DFT results

Q: What does r²SCAN give for monoclinic Sc₄SbBi₃ in P2/c, #13?
A: The lattice constant a is 7.327 Å, the b lattice parameter is 8.445 Å, the lattice parameter c is 7.325 Å and the cell angle beta (conventional cell) is 109.5 degrees.

Q: What does r²SCAN give for Zr2Ir3In2 in Cm?
A: The lattice constant a is 7.901 Å, the b lattice parameter is 4.565 Å, the lattice parameter c is 7.802 Å, the density is 12.39 g/cc, the average nearest-neighbour interatomic distance is 2.745 Å and the mean nearest-neighbour (NN) distance of zirconium for a coordination number of 11 is 2.975 Å.

Task: estimate the r²SCAN result for phosphorus substituting for carbon (site 2 of 2) in monoclinic Ti₈C₃N₄ in C2/m, #12 (1/6 substitution).
Answer: lattice constant a 8.640 Å, b lattice parameter 8.645 Å, lattice parameter c 6.103 Å, ⟨d⟩ from the doped site to its 6 NNs 2.290 Å and relative change in volume per atom 3.874 %

Task: estimate the r²SCAN result for zinc substituting for indium in triclinic InPS₂Se₂ in P1, #1 (1/6 substitution).
Answer: lattice constant a 5.844 Å, b lattice parameter 5.842 Å, lattice parameter c 6.129 Å, ⟨d⟩ from the doped site to its 4 NNs 2.416 Å and relative change in volume per atom -1.869 %

Q: What does r²SCAN give for rhombohedral TiZr₆C₇ in R-3m, #166?
A: The lattice constant a is 3.300 Å and the lattice parameter c is 56.41 Å.

Task: estimate the GGA-PBEsol result for iron substituting for iridium in tetragonal CoIrMn₄Si₂ in P-4m2, #115 (1/4 substitution).
Answer: lattice constant a 3.981 Å, lattice parameter c 5.631 Å, ⟨d⟩ from the doped site to its 8 NNs 2.398 Å and relative change in volume per atom -1.501 %

Q: What does r²SCAN give for tetragonal Pd₃CrTi₄ in P4/mmm, #123?
A: The lattice constant a is 2.979 Å and the lattice parameter c is 13.57 Å.

Task: estimate the r²SCAN result for gallium substituting for aluminum in cubic AlCuRhTi in F-43m, #216 (1/8 substitution).
Answer: lattice constant a 6.046 Å, ⟨d⟩ from the doped site to its 8 NNs 2.637 Å and relative change in volume per atom -0.024 %

Task: estimate the r²SCAN result for phosphorus substituting for nitrogen in tetragonal Al₂GaInN₄ in P-42c, #112 (1/16 substitution).
Answer: lattice constant a 4.637 Å, lattice parameter c 9.133 Å, ⟨d⟩ from the doped site to its 4 NNs 2.249 Å and relative change in volume per atom 4.156 %

Task: estimate the r²SCAN result for orthorhombic NiScSi in Imma, #74.
Answer: lattice constant a 4.954 Å, b lattice parameter 4.974 Å, lattice parameter c 6.800 Å, density 5.221 g/cc, average nearest-neighbour interatomic distance 2.568 Å and mean nearest-neighbour (NN) distance of silicon for a coordination number of 6 2.458 Å

Q: What does HSE give for Cd substituting for Zn (site 4 of 4) in HgZn2SeTe2 in Pm (6.25% Cd)?
A: The lattice constant a is 7.553 Å, the b lattice parameter is 4.358 Å, the lattice parameter c is 10.66 Å, the ⟨d⟩ from the doped site to its 4 NNs is 2.793 Å and the relative change in volume per atom is 0.794 %.

Q: What does r²SCAN give for molybdenum substituting for tantalum in tetragonal W₅Nb₂Ta in I4/mmm, #139 (1/4 substitution)?
A: The lattice constant a is 4.535 Å, the lattice parameter c is 12.82 Å, the ⟨d⟩ from the doped site to its 8 NNs is 2.748 Å and the relative change in volume per atom is -0.338 %.